Q: What does PET-OMat-S (machine-learned potential) give for NbRhPb [F4̄3m]?
A: The volume is 20.8 Å³ per atom.